Calculated properties

Q: What does DFT-LDA give for MgCd2ZnTe4 (Cm) (remark: doubtful: it includes the strain energy of another functional's geometry)?
A: The mixing energy relative to Cd3ZnTe4 and Mg3ZnTe4 in the Cm structure is 0.982 meV per atom.